DFT results

Crystal, Space group, Case, Theory, Remark, Result
ZrPtIn, "F-43m, #216", -, PET-OMat-S (machine-learned potential), -, bulk modulus 115 GPa
MgO, -, "Pt substituting for Mg, 1 out of 27", BEEF-vdW, -, theoretical gap between filled and empty levels 1.072 eV
YSc2InC, "P4/mmm, #123", -, r²SCAN, -, density of states within about 0.4 eV of the Fermi level 0.242 states/eV per atom; shear modulus (Hill average) 80.19 GPa; Young's modulus (Hill average) 188.0 GPa; elastic constant C11 203.1 GPa; elastic constant C12 53.88 GPa; elastic constant C13 33.27 GPa
PbRuTeO6, P312, "(11-20) surface, 5.3 Å film", PBEsol, doubtful, largest spin moment on one atom 0.000 μB
Ag5RhCo6Al4, "Fmm2, #42", -, PBEsol, -, mean distance from Ag to its 13 nearest neighbours 2.793 Å
La2Au3Al4Ge, "C222, #21", "Si substituting for Al (site 3 of 3), 1 out of 12", HSE06, -, density of states within about 0.4 eV of the Fermi level 0.305 states/eV per atom
Sn5Ge5Si6, P1, "neutral Ge vacancy (site 2 of 5), 32-atom cell, from the pure elements", HSE06, doubtful: it includes the strain energy of another functional's geometry, formation energy 1.3 eV
ordered Cu2Zn0.5Cd0.5GeSSe3, "Cm, #8", -, r²SCAN, -, volume 22 Å³ per atom